Simulation summary

Formula; Symmetry; Case; Functional; Remark; Result
bare AlN (101̄0) substrate; -; "F atom (in F4Mo; bonded to Mo, and to Al of the surface; F-Mo 2.24 Å, F-surface Al 1.78 Å) of reacted MoF6 (split into F4Mo (on Al and N) and 2 × F (on Al)), adsorbed at an areal density of 1.08/nm²"; HSE06 ΔSCF on r2SCAN+rVV10 geometries; "its lab check passed, but had no case like this; other products may be lower"; F 1s core-level binding energy (CLBE, from the surface's pre-adsorption vacuum level, aligned to one measured peak) 690.34 eV
reaction Ti(N(CH3)2)3(Cp)* → Ti(cyclo[CCHCHCHCH])(N(CH3)2)3* + H* on Si-terminated C54-TiSi2(111) precovered with 8.8 Cl per nm²; -; A = 1.82 nm²; harmonic transition-state theory on r2SCAN+rVV10//rev-vdW-DF2; "the same calculation in rev-vdW-DF2 missed its lab check on clean surfaces' barriers; the surface itself rearranges; the layer rearranges into a lower form than its reference; an adsorbed state may be short-lived; counts from the reactant's rearranged layer; the top may be too high, as its layer is in a higher form than the reactant's; may include a further rebuilding of the surface; may be too fast, as any rise to the separated fragments isn't counted"; "log10(k_1/s⁻¹), forward step, T = 200 °C -14.9; log10(k_1/s⁻¹), forward step, T = 300 °C -9.8; log10(k_1/s⁻¹), forward step, T = 400 °C -6.1"
β-silicon nitride; -; phosphorus–magnesium defect pair (PSi–MgSi), charge 0, spin 1/2, about C1 symmetry, nucleus: Si with 4 N at 1.73 to 1.74 Å, 3.31 Å from the atom with the most spin; r2SCAN on HSE06 geometries; -; Voronoi spin population of the atom 0.000 electrons
Zr–O bond cleavage in ZrF₃-OZr(OH)₃ (a cluster model of ZrO₂) by HF in aqueous solution; -; extra explicit waters: 3, etchant: 1 M, path: new group binds to the metal first; ωB97M-V/SMD//B3LYP-D4; "this method missed its lab check; the change with temperature is unreliable; the metal has fewer neighbors than in many solids, so may react far more easily than its film; the metal may hold too few waters; ωB97M-V's barriers on metals are below measured ones; forms with a further bridge, which can be much lower, were left out"; "Gibbs energy of activation at 80 °C taken as the largest increase from the reactants or any preceding minimum 69.1 kJ/mol; log10 of the reaction rate per bond in 1/s from the Eyring equation at 80 °C with 1 M etchant 2.6"
Pd diffusion along the Σ7 (21-30)[0001] symmetric tilt grain boundary in hcp Ru; -; -; r2SCAN; "this method missed its lab check; may depend on the cell's width"; Pd interstitial(cy) migration barrier along [45̄10] 3.62 eV
HfZrO4; Pc; F on O's site next to W on Hf's site, polar orthorhombic phase, Hf and Zr in alternate (001) planes, charge -1, spin 1, on the O site with 2 Hf and 1 Zr at a mean 2.11 Å, about C1 symmetry, nucleus: Hf with 7 O at 2.06 to 2.21 Å, 3.18 Å from the atom with the most spin; PBEsol on HSE06 geometries; "hardly checked against measurements for such a metal; the isotropic part lacks core polarization"; "¹⁷⁷Hf isotropic hyperfine parameter a_iso 4.34 MHz; ¹⁷⁷Hf anisotropic hyperfine parameter b (A∥ = a + 2b) 0.69 MHz"
bare Cu(111); -; "O atom (in CO; bonded to C; one of 2 alike) of the adsorbed product of the step Co(C5H5)(CO)* → Co(C5H5)* + CO* (earlier: CoCp(CO)2 dissociates at its bond to CO), coverage 1.14 per nm²"; RPBE ΔSCF on r2SCAN+rVV10 geometries; "not checked against measurements; may be in another magnetic state; the product may have lower forms"; ΔE_B(O 1s) + Φ(adsorbate-free surface), relative to gaseous (C5H5)Co(CO)2, O bonded to C -2.91 eV
rutile GeO2 (P42/mnm) with Zr on 6.25% of the Ge sites (2.2×10²¹ cm⁻³); -; periodic array of neutral dopants, at the undoped r2SCAN lattice, no spin-orbit coupling; LAK on r2SCAN geometries; not checked against measurements; Ω_cell × rms electron–dopant matrix element M_kk′ for k and k′ 0.90 Å⁻¹ apart at 1.89 eV from the band edge 14 eV Å³
bare TiN (100) substrate; -; "surface Ti atom (bonded to 5 N, and to C of the adsorbate; 0.1 Å above the adsorbate-free surface's top heavy atom; one of 2 alike) beside the adsorbed product of the step AlMe2* → AlMe* + Me* (earlier: AlMe3 monomer dissociates at its bond to Me), adsorbed at an areal density of 0.86/nm²"; RPBE ΔSCF on r2SCAN+rVV10 geometries; "its lab check passed, but had no case like this; the program warned about the relaxation's electronic state; its calibration, in a metal, may not carry over; the product may have lower forms"; binding energy of the Ti 2p3/2 photoemission line (zero at the Fermi level, calibrated using one measured line) 455.05 eV
HfO₂(1̄11) (monoclinic, hydroxylated, terminal OH 2.3/nm², bridging OH 2.3/nm²); -; "band of the Hf-F stretch of F bonded to Hf and W (mixed with the symmetric Hf-O stretch of OH bonded to two Hf; the higher in wavenumber of 2 such; 2 modes per cell) at the reacting site after the step O-H* + WF6 → O-WF5* + HF, simulation cell of 1.3 nm²"; rev-vdW-DF2; "such values missed their lab check in r2SCAN+rVV10; other bonds also changed, which the equation doesn't show; the product may have lower forms; less sure, as it couples to atoms that were held"; intensity-weighted band centre (harmonic) 475 1/cm
gas-phase dissociation Co(CO)(NO)(PMe3)⁺ → Co(NO)(PMe3)⁺ + CO; -; -; ωB97M-V//ωB97X-D3(BJ); "not checked against measurements; spin-contaminated; a ground state's spin is unsure"; D(0 K) 0.85 eV
diamond-cubic Ge; Fd-3m; Sn on Ge's site next to interstitial Li, at the measured lattice, charge +1, atom: Ge with 3 Ge at 2.43 to 2.47 Å, 1 Li at 2.56 Å and 1 Sn at 2.63 Å, 2.6 Å from the defect; r2SCAN ΔSCF; "such values missed their lab check; one k-point can split like atoms by about 0.3 eV"; "Ge 2p binding energy shift with respect to the pristine bulk 0.24 eV; Ge 2p initial-state CLS vs. defect-free bulk 0.29 eV; final-state relaxation contribution to the Ge 2p BE shift from the perfect-lattice value -0.05 eV"
a-InZnO (In:Zn = 2:1); -; "O atom (bonded to 3 In and 1 Zn; 2.91 Å from the defect) at an O vacancy holding one H (charge +1; as H on metal; the missing O was bonded to 3 In and 1 Zn; nearest metals In at 2.1 Å, In at 2.2 Å, In at 2.5 Å, Zn at 2.7 Å and In at 3.6 Å)"; r2SCAN; "not checked against measurements; a learned potential made the glass; includes a lasting rearrangement of the glass; without the cell's charged background, about 0.2 eV higher per unit of positive charge; with the core hole its sign may differ"; "initial-state O 1s core-level binding energy shift relative to the O average in the defect-free film -0.11 eV; initial-state O 1s core-level binding energy shift relative to the same atom in the defect-free structure 0.08 eV"
hydroxylated h-La₂O₃(0001) with 10.0 OH nm⁻²; -; "surface O atom (bonded to 2 La, and to Al of the adsorbate; 0.1 Å below the adsorbate-free surface's top heavy atom; one of 2 alike) beside the adsorbed product of the step O-H* + O-AlMeCl* → (O)2AlCl* + CH4 (earlier: AlMe2Cl monomer binds at O-H and loses Me as CH4), adsorbed at an areal density of 0.83/nm²"; r2SCAN on r2SCAN+rVV10 geometries; "one of several forms of this termination; the surface is metastable, as it has a lower form; the product may have lower forms"; ground-state q_Bader(O) -1.51 e
near-interfacial nitrogen vacancy in the Al₂O₃/Al₀.₂₅Ga₀.₇₅N(0001) system; -; 3.5 Å into Al₀.₂₅Ga₀.₇₅N from interface 2, N-polarity (0001̄) face of Al₀.₂₅Ga₀.₇₅N touching Al₂O₃, 4 bonds to Ga; HSE06; one site in one model; "total spin magnetisation in charge state +3 0.00 μ_B; shortest Ga–Ga internuclear distance across the vacancy with defect charge q = +3 3.61 Å"
hydroxylated α-quartz SiO₂(101̄0) with 7.6 vicinal silanols nm⁻²; -; etch step (*O)3Si(OH) + H2O(g) → (*O)2Si(OH)2 + *OH (H2O breaking the Si-O back bond, with a neighbouring group of the surface as the proton's relay), in-plane cell area of 1.31 nm²; HSE06-D3(BJ)//r2SCAN+rVV10 with a CCSD(T) cluster correction; not checked against measurements; "E_ads = E(surface + reactant) − E(surface) − E(reactant) -0.61 eV; reaction energy from separated reactants to product 1.49 eV"
β-Ga2O3; C2/m; Ca on Ga's site next to Hf on Ga's site, charge +1, spin 1/2, on the Ga site with 6 O at a mean 2.00 Å and the Ga site with 6 O at a mean 2.00 Å, about C1 symmetry, nucleus: Ga with 4 O at 1.80 to 1.91 Å, 1.91 Å from the atom with the most spin; r2SCAN on HSE06 geometries; -; "⁶⁹Ga quadrupole coupling constant 32.7 MHz; Voronoi spin population of the atom -0.006 electrons"
amorphous In-Ga-Zn oxide (In:Ga:Zn = 1:2:1); -; "O atom (bonded to 1 In and 2 Ga; 3.83 Å from the defect) at interstitial H (charge -1; as a hydroxyl; nearest metals Ga at 2.5 Å, In at 2.7 Å, In at 3.0 Å, Ga at 3.1 Å and Zn at 3.1 Å)"; HSE06 on r2SCAN geometries; "such values missed their lab check; a learned potential made the glass; it may ionize in a larger cell; metals trap two of the electrons, and in HSE06 such forms are almost never as stable as charge +1"; oxygen-17 quadrupolar coupling C_Q 5.43 MHz
4H-SiC(0001) with an overlayer of Al₂O₃; -; "Al atom (bonded to 5 O at 1.84 to 1.98 Å; 3.0 Å from the defect's centre; 1.7 Å into the amorphous Al2O3 from the interface at the Si face (0001) of 4H-SiC) at interstitial H (charge +1; 1.2 Å into the amorphous Al2O3 from the interface at the Si face (0001) of 4H-SiC) in a stack"; HSE06 ΔSCF; "atoms' shifts narrowly missed their lab check; one small model of the interface; the frozen core made Al's shifts 12% off in test molecules"; Al 2p chemical shift relative to the same atom in the absence of the defect 0.19 eV
CaTiO₃ in the perovskite structure with 4 Nd and 4 Al substituting for Ca and Ti, respectively, per 8 f.u.; -; one quasirandom arrangement, vanishing stress tensor, sp. gr. P1; DD-PBE0 on r2SCAN+rVV10 geometries; "not checked against measurements; 4f levels left out"; calculated E_gap 4.32 eV
clean SnO₂(110) (rutile); -; reaction Sn* + 4 CH3SH(g) → Sn vacancy holding 4 H + Sn(SCH3)4(g) at a top Sn atom (originally bonded to 5 O), cell area 1.29 nm²; RPBE//r2SCAN+rVV10; "r2SCAN+rVV10 missed its lab check on which materials etch; sensitive to the slab's thickness"; ΔE_rxn per atom removed (overall reaction) -1.89 eV
surface-hydroxylated α-Al₂O₃(0001) with bridge-bonded OH at an areal density of 15.3 nm⁻²; -; "band of the torsion of CH3 bonded to Si (mixed with the skeletal bend at OH bonded to two Al; 3 modes per cell) at the reacting site before the step O-SiMe3* + ZnEt2 → O-ZnEt* + SiMe3Et (earlier: SiMe3(NMe2) binds at O-H and loses NMe2 as HNMe2), simulation cell of 1.4 nm²"; r2SCAN+rVV10; "such values missed their lab check in r2SCAN+rVV10; less sure, as it couples to atoms that were held"; "harmonic vibrational frequency of the band's lowest mode 320 1/cm; harmonic frequency ω of the band's highest-frequency mode 341 1/cm; harmonic IR band position for out-of-plane polarization 331 1/cm; harmonic wavenumber for an electric field parallel to the surface 338 1/cm"
scission of surface-bound CH₂CCHC into surface-bound CH₂C and CHC on Ir(111) predosed with C to 3.9 atoms/nm²; -; A = 1.03 nm²; rev-vdW-DF2; "this method missed its lab check on clean surfaces' barriers; the layer rearranges into a higher form than its reference, and a lower one may exist; the search may have missed a lower arrangement of the layer"; "intrinsic activation energy of the surface step, from the adsorbed reactant 1.63 eV; activation energy of the reverse reaction from the separately adsorbed products 1.01 eV; transition-state energy relative to that on the clean surface, both referenced to the gas phase 1.03 eV"
the gas-phase ligand exchange Ga(C2H5)(CH3)2 + Al(CH3)3 → Ga(CH3)3 + Al(C2H5)(CH3)2; -; -; r2SCAN-D4//ωB97X-D3(BJ); not checked against measurements; heat of reaction ΔH at 298 K 3.8 kJ/mol
bilayer of GaSe-type GaInSe2 (Se-Ga-In-Se from the bottom) midway between AbbA BccB and AbbA CaaC stacking; -; stacking written from the bottom layer up, anion sites capitalized; optB86b-vdW; not checked against measurements; potential step ΔV (upper minus lower vacuum) -391.6 mV
OsAl; Pm-3m; free-standing 0.96 nm diameter [111] nanowire, 28 atoms per repeat, as Al14Os14, 300 K, current along the wire; PBEsol on rescaled r2SCAN geometries; "not checked against measurements; functionals differ widely on its moments"; "ballistic Landauer conductance 6.90 G₀; ballistic conductance per unit cross-sectional area 0.737 ×10¹⁵ S/m²; area-normalized ballistic conductance relative to bulk 0.529; bulk-normalized conductivity (CRTA, same τ as bulk) 0.155; ratio of majority-spin to total ballistic conductance 46 %"
bare anatase TiO2(101); -; one impact of a neutral 25 eV Ar atom, perpendicular incidence, aimed 0.1 Å off the highest Ti atom, path 1.58 Å from O (at the top) and 0.10 Å from Ti (0.9 Å below the top), substrate at 0 K; r2SCAN; "not checked against measurements; one trajectory, not a mean"; residual energy change ΔE (relaxed slab and departed species at rest minus unperturbed slab and free projectile) 2.63 eV
cubic diamond (carbon); -; silicon–nitrogen defect pair (SiC–NC), charge -1, Cs symmetry, atom: the defect's N, with 2 C and 1 Si as neighbours; r2SCAN; -; "highest single-atom vibrational wavenumber with all other atoms frozen 1142 1/cm; middle principal Einstein frequency of the atom with the rest of the lattice held fixed 1127 1/cm; Einstein-oscillator wavenumber ν̃_E for one atom vibrating along its axis of smallest force constant in an otherwise rigid lattice 601 1/cm"
aqueous cleavage of the Si-Si bond of Si(OH)3-SiH2PH2 (a cluster model of phosphorus-doped silicon) by HF; -; with 3 extra explicit water molecules and 1 M etchant, via an associative route; ωB97M-V/SMD//B3LYP-D4; "this method missed its lab check; the change with temperature is unreliable"; "Gibbs energy of activation at 80 °C taken as the largest increase from the reactants or any preceding minimum 87.3 kJ/mol; log10 of the reaction rate per bond in 1/s from the Eyring equation at 80 °C with 1 M etchant 0.0"
adsorbate-free Ag(111) surface; -; ordered monolayer of the thiol C12H23F3S (R-SH → RS* + ½ H2, R = 12,12,12-trifluorododecyl), molecules packed at 4.63 per nm², 1 to a cell; r2SCAN+rVV10 on rev-vdW-DF2 geometries; "not checked against measurements; without the metal adatoms that real thiolates bind"; SAM formation energy per molecule vs the unfunctionalized surface and gas-phase precursor (negative if exothermic) -1.89 eV
elementary step SiH₂I₂* + * → SiH₂I* + I* on Mo(111); -; -; rev-vdW-DF2; "this method missed its lab check; it probably has a faster way to split; the saddle is mainly another motion than the bond's breaking; a reactant or product has no intact minimum; further bonds break past the saddle"; "intrinsic activation energy of the surface step, from the adsorbed reactant 0.01 eV; E_TS relative to the gas-phase reactant -1.26 eV"
one zirconium atom on an unsupported InSe monolayer with one selenium vacancy on the upper side; -; adsorption site on approach from below; r2SCAN+rVV10; -; "QTAIM charge of Zr 1.61 e; local magnetic moment on the Zr atom from Hirshfeld partitioning 0.00 μ_B; M_tot 0.0 μ_B; nearest-neighbor Zr–Se distance 2.51 Å; nearest-neighbor Zr–In distance 2.84 Å"